Simulation summary

- pyrite-type MgSe2: DFT-PBEsol minimum optical phonon frequency ω_min at the Γ point (imaginary modes negative) 71.12 cm-1, average high-frequency dielectric constant 7.827, mean long-wavelength refractive index 2.798, birefringence (ne − no) 0.000
- BiCuHf2N4 (Cmcm): PET-OMat-S (machine-learned potential) minimum optical phonon frequency ω_min at the Γ point (imaginary modes negative) -96.98 cm-1
- Cs2Cd2SbBi (P4mm): DFT-PBEsol minimum optical phonon frequency ω_min at the Γ point (imaginary modes negative) 22.61 cm-1
- InAlSb2 (R3m), -1% biaxial strain in the (0001) plane: DFT-r2SCAN minimum optical phonon frequency ω_min at the Γ point (imaginary modes negative) 41.64 cm-1
- AgCu4NiAl2 (Pm): PET-OMat-S (machine-learned potential) minimum optical phonon frequency ω_min at the Γ point (imaginary modes negative) 81.64 cm-1
- RuZn7 (Fm-3m): PET-OMat-S (machine-learned potential) minimum optical phonon frequency ω_min at the Γ point (imaginary modes negative) 85.84 cm-1
- Sn3CuPd2 (R-3c): SevenNet-l3i5 (machine-learned potential) minimum optical phonon frequency ω_min at the Γ point (imaginary modes negative) 32.73 cm-1
- Ca2MgAg4Ga3 (P-4m2): DFT-PBEsol minimum optical phonon frequency ω_min at the Γ point (imaginary modes negative) 42.49 cm-1
- LaCoGaSi (Cmcm): DFT-r2SCAN minimum optical phonon frequency ω_min at the Γ point (imaginary modes negative) -49.92 cm-1
- InAl5P2Bi4 (Cm): PET-MAD-S 1.6 (machine-learned potential) minimum optical phonon frequency ω_min at the Γ point (imaginary modes negative) 29.25 cm-1
- Zr4Ti2MoBi (Amm2): MACE-MPA-0 (machine-learned potential) minimum optical phonon frequency ω_min at the Γ point (imaginary modes negative) 44.29 cm-1
- Hf2Pt2GaBi (P-4m2): vdW-DF3-opt1 minimum optical phonon frequency ω_min at the Γ point (imaginary modes negative) 89.05 cm-1
- W3NbSe8 (P-6m2): GFN1-xTB (tight binding) minimum optical phonon frequency ω_min at the Γ point (imaginary modes negative) 12.22 cm-1
- Fe2PtGa3 (P4/mmm): SevenNet-0 (machine-learned potential) minimum optical phonon frequency ω_min at the Γ point (imaginary modes negative) 60.76 cm-1
- RuCo2Ni2Al5 (R3m): PET-OMat-S (machine-learned potential) minimum optical phonon frequency ω_min at the Γ point (imaginary modes negative) 114.4 cm-1
- SiGe3C (Imm2): MACE-MPA-0 (machine-learned potential) minimum optical phonon frequency ω_min at the Γ point (imaginary modes negative) 68.24 cm-1
- WRuNi2 (I4/mmm): DFT-PBEsol minimum optical phonon frequency ω_min at the Γ point (imaginary modes negative) 123.3 cm-1
- Pt2CoNiAl4 (P4mm): PET-OMat-S (machine-learned potential) minimum optical phonon frequency ω_min at the Γ point (imaginary modes negative) 46.66 cm-1
- Ti6Ga2N (Fm-3m): DFT-PBEsol minimum optical phonon frequency ω_min at the Γ point (imaginary modes negative) 127.1 cm-1
- MgCdSn2O4 (Cmmm): PET-OMat-S (machine-learned potential) minimum optical phonon frequency ω_min at the Γ point (imaginary modes negative) -236.8 cm-1
- NbMoCo8Al2 (P3m1): DFT-r2SCAN (remark: doubtful) minimum optical phonon frequency ω_min at the Γ point (imaginary modes negative) 50.81 cm-1
- Si3C2Sn (P3m1): DFT-PBEsol minimum optical phonon frequency ω_min at the Γ point (imaginary modes negative) 62.50 cm-1
- GaSeS (P-1): rVV10 minimum optical phonon frequency ω_min at the Γ point (imaginary modes negative) 33.45 cm-1
- FeCo4Pt (F-43m): DFT-r2SCAN minimum optical phonon frequency ω_min at the Γ point (imaginary modes negative) 52.51 cm-1